LuNiSn₂ [Cmcm, orthorhombic] (NSP calculation) was studied in DFT (r2SCAN), where its volume equals 21.3 Å³/atom.
Within DFT (r2SCAN), ZrCr₂ [Cmcm, orthorhombic] is found to have a computed band gap of 0.00 eV.
a (102̄)-oriented V₃Si₂O₈ surface [P2₁/c, monoclinic] was studied in DFT (r2SCAN), where its surface energy equals 1.04 J/m2.
Within the RPA on the bulk modulus (on r²SCAN's orbitals), Sc₄HfN₄ [I4/m, tetragonal] is found to have a bulk modulus by the RPA of 183 GPa.